First-principles data

compound  system  theory  result
gaseous Sc(iPr)Cl2  name: dichloro(isopropyl)scandium  ωB97M-V//ωB97X-D3(BJ)  C 2p AO contribution to the ionized MO (vertical ionization) 62 %; Sc 3d AO contribution to the ionized MO (vertical ionization) 14 %; H 1s AO contribution to the ionized MO (vertical ionization) 12 %; weight of the vertical-ionisation hole orbital outside the span of the occupied free-atom shells 6 %; RMS radius of the vertically ionized orbital 1.6 Å
gaseous ZrCl3(hfac)  name: trichloro(hexafluoroacetylacetonato)zirconium  ωB97M-V//ωB97X-D3(BJ)  C 2p AO contribution to the ionized MO (vertical ionization) 54 %; O 2p AO contribution to the ionized MO (vertical ionization) 34 %; Cl 3p AO contribution to the ionized MO (vertical ionization) 7 %; RMS radius of the vertically ionized orbital 1.9 Å